According to HSE06 hybrid DFT, PbTi2O6 (space group C2/m) has a theoretical smallest direct band-gap energy Eg,dir of 2.70 eV, a crystallographic density Dx of 6.18 g cm⁻³ and a decomposition energy ΔEd (compound minus competing phases) of 33 meV/atom. According to r2SCAN+U, schafarzikite (FeSb₂O₄) has a maximum on-site magnetic moment of 3.47 Bohr magnetons, a magnetization of 0.00 T and a min(E_non-FM) − EFM of -16 meV per magnetic atom. As measured, it has an ordered moment of 3.8 μB (for Fe, 4.2 K).